DFT results

We ran r2SCAN meta-GGA on Y3RhSn3Ge2 (P-62m) and found that its formation energy per atom is -0.7 eV atom⁻¹.

We ran r2SCAN meta-GGA on Pt4Cu3Zn (I4/mmm) and found that its formation energy per atom is -0.3 eV atom⁻¹.

We ran r2SCAN meta-GGA on SrNiZn (P-6m2) and found that its formation energy per atom is -0.1 eV atom⁻¹.

When Ba3Ag4Al7 (C2/m) is calculated with r2SCAN meta-GGA, the formation energy per atom is -0.2 eV atom⁻¹.

When Pd6Cu5Zn (Cmmm) is calculated with r2SCAN meta-GGA, the formation energy per atom is -0.2 eV atom⁻¹.

We ran r2SCAN meta-GGA on Pt3Cu4 (Imm2) and found that its formation energy per atom is -0.1 eV atom⁻¹.

When Ga2Al2Sn (P4/mbm) is calculated with r2SCAN meta-GGA, the formation energy per atom is 0.2 eV atom⁻¹.

When MnAuTe4 (C2/m) is calculated with r2SCAN+rVV10, the formation energy per atom is -0.2 eV atom⁻¹.

We ran r2SCAN meta-GGA on GaF2 (C2/c) and found that its formation energy per atom is -2.5 eV atom⁻¹.

When SrRhCuSb2 (P4/nmm) is calculated with r2SCAN meta-GGA, the formation energy per atom is -0.6 eV atom⁻¹.

We ran r2SCAN+rVV10 on Rb2La2TiS6 (C2/m) and found that its formation energy per atom is -1.9 eV atom⁻¹.

We ran r2SCAN meta-GGA on YRhGe (Pnma) and found that its formation energy per atom is -1.1 eV atom⁻¹.